DFT results

Calculations on Au2SrO4 (space group I41/a, tetragonal) with r2SCAN yield a magnetic moment of 0.0 μB/atom.

Calculations on Ga5Ni2Co4Pa3 (space group Immm, orthorhombic) with r2SCAN yield a calculated electronic band gap of 0.0 eV.

Calculations on ordered Cd0.75Zn0.25Te (space group Pmn21, orthorhombic) with r²SCAN+rVV10 yield a mass density of 5.76 g/cm^3, an energy above the lowest-energy combination of other phases of 6 meV per atom and a cohesive energy per atom of 2.48 eV per atom.

With r²SCAN+rVV10, we obtain for KNaSb2S4 (space group P-1) a mass density of 3.46 g/cm^3, an energy above the lowest-energy combination of other phases of 4 meV per atom and a cohesive energy per atom of 3.33 eV per atom.

Measurements on Li2S (Fm-3m) find a formation enthalpy of -441.4 kJ/mol, or -1.525 eV/atom (298.15 K). Calculations on cubic Li2S with r²SCAN+rVV10 yield an E_f of -1.5 eV per atom.

Calculations on Rb2Cs (space group P63/mmc, hexagonal) with PBEsol yield a ρ_ph(300 K) along the most conductive axis of 18.80 uOhm cm, a resistivity anisotropy ρ_max/ρ_min of 1.17, a resistivity due to phonon scattering at 77 K, calculated with Ziman's formula of 4.97 uOhm cm, a relative temperature coefficient of the electron-phonon resistivity, d(ln ρ)/dT, at 300 K of 0.334 % per K, a Drude scattering time τ at 300 K of 22.1 fs and a PBEsol plasma energy of 3.35 eV.

Calculations on SrO (space group P-6m2, hexagonal) with r2SCAN yield a magnetic moment of 0.0 μB/atom.

With r²SCAN's bands fitted to HSE06's (with spin-orbit coupling), we obtain for AlGeSbTe (space group P3m1, trigonal) (temperature: 300, bands: hse06, carriers: holes, doping: 19) an input bandgap (HSE06+SOC) of 1.13 eV.

With r2SCAN, we obtain for HgCuSI (space group Pna21, orthorhombic) a calculated electronic band gap of 0.9 eV.

With r2SCAN, we obtain for BaSrBiTaO6 (space group P21) a calculated minimum direct energy gap of 3.28 eV and a calculated band-gap energy (incl. SOC) of 2.75 eV.

Calculations on CuAc2 (space group R-3m, rhombohedral) with PBE yield an E_f of -0.1 eV per atom.

Calculations on MgPt2Al4 (space group R-3m) with r²SCAN, from the optical spectrum yield a plasma frequency ω_p of the free electrons of 6.88 eV.

Calculations on Rh3K2S6 (space group P-31m, trigonal) with r2SCAN yield a spin polarization P of the electric current (P < 0 for minority spin) of 0.0 %, a lowest intraband plasma frequency over all polarization directions of 1.24 eV, a largest principal value of the plasma frequency tensor of 1.71 eV, a resistivity–MFP product of 35.0 10⁻¹⁶ Ω m², a ρλ figure of merit along the optimum axis of 30.7 10⁻¹⁶ Ω m² and a highest ρλ among the transport axes of 48.8 10⁻¹⁶ Ω m².

With harmonic phonons (r²SCAN+U, with PBEsol+U's Born charges), we obtain for MnLi2F6 (space group P321, trigonal) a lowest optical phonon frequency at Γ from r2SCAN+U (negative if imaginary) of 87 cm-1, a r2SCAN+U wavenumber of the highest optical mode at Γ excluding the non-analytical term of 683 cm-1, a wavenumber of the softest cell-doubling mode from r²SCAN+U (negative when imaginary) of 59 cm-1, a r2SCAN+U most negative phonon frequency (0 if no imaginary modes) of 0 cm-1, a maximum phonon frequency (r2SCAN+U) of 711 cm-1 and a mean phonon wavenumber at the r²SCAN+U level of 333 cm-1.

Calculations on GaHgBSe4 (space group I-4, tetragonal) (gap: G0W0, wavelength: 589, thickness: 500) with an independent-particle absorption spectrum (r²SCAN+rVV10, shifted to G0W0's gap) yield a calculated energy of the absorption threshold above the fundamental gap of 0.03 eV, a refractive index n (λ = 589 nm) of 2.94 and a birefringence (λ = 589 nm) of 0.035.

Calculations on ZrIBr (space group Pnma, orthorhombic) with vdW-DF3-opt2 yield a mass density of 5.81 g/cm^3.